Computed values

O interstitial in low-density amorphous InGaZnO4 (5.24 g/cm³) (E_F = E_CBM, μ = ½E(O2)) was studied in DD-PBE0 (remark: a learned potential made the glass; not checked against measurements, and a related check on crystals missed), where its standard deviation of the site-dependent formation energy for the charge state q = 0 equals 0.21 eV and its standard deviation of the site-dependent formation energy for the charge state q = -2 equals 0.44 eV.